Computed values

PBEsol predicts that Ti2As [Pnma, orthorhombic] has a V/N of 16 A^3/atom. r2SCAN gives InBi3Te6 [Cmc21, orthorhombic] a lattice parameter a of 12.48 Å, a unit-cell parameter b of 15.75 Å and a c of 7.432 Å. PBEsol predicts that Sn4Rh6La [P-6m2, hexagonal] has a N(E) within ~0.4 eV of EF of 0.487 states/eV per atom, a VRH shear modulus G of 53.39 GPa, a VRH Young's modulus of 144.4 GPa, an elastic constant C11 of 227.6 GPa, an elastic constant C12 of 137.4 GPa and an elastic constant C13 of 130.8 GPa. MACE-MPA-0 (machine-learned potential) predicts that Ga_As in Pd5ScAs [P4/mmm, tetragonal] (1 in 4) has a substitution energy of 0.0 eV. PET-OMAD-S (machine-learned potential) gives V_Au× in CuAuBa2 [Amm2, orthorhombic] (24-atom cell, from the pure elements) a formation energy E_f of 1.6 eV. HSE06 gives Zn5Pd4Rh [P4/mmm, tetragonal] a N(E) within ~0.2 eV of EF of 0.217 states/eV per atom. r2SCAN+rVV10 gives Ba substituting for La (20-fold site) in LaCo4B [P6/mmm] (1 in 6) (remark: doubtful: it includes the strain energy of another functional's geometry) a substitution energy of 1.5 eV. PET-OMAD-S (machine-learned potential) gives Sc_Al× (8-fold site) in Al3Pt4ScCa2 [P-4m2, tetragonal] (30-atom cell, from the pure elements) a formation energy E_f of 0.4 eV. r2SCAN predicts that Zr_Hf in GaHf2N [R-3m, rhombohedral] (1 in 14) has a N(E) within ~0.4 eV of EF of 0.332 states/eV per atom. MACE-MPA-0 (machine-learned potential) gives Ba4Mg3Ag [P4/mmm] a frequency of the lowest Γ-point optical mode (negative values denote imaginary frequencies) of 32.34 cm⁻¹. r2SCAN+SOC gives La_Ba in Pd4ScBa2Sb3 [C222, orthorhombic] (1 in 6) (remark: doubtful: it includes the strain energy of another functional's geometry) a substitution energy of -0.6 eV. HSEsol gives Sr4Pd4Au4As4BiSb3 [I4mm, tetragonal] a N(E) within ~0.4 eV of EF of 0.326 states/eV per atom and an enthalpy of mixing ΔH_mix from the P4/nmm end members SrPdAuAsSb and SrPdAuAsBi of -2.648 meV/atom.